Simulation summary

| crystal | space group | case | functional | density of states within about 0.4 eV of the Fermi level [states/eV per atom] | energy relative to the unstrained cell [meV/atom] | uniaxial stress, positive in tension [GPa] |
|---|---|---|---|---|---|---|
| HfZr2N3 | #12 | uniaxially strained by -3% along [001] | r2SCAN | 0.304 | 12.71 | -11.39 |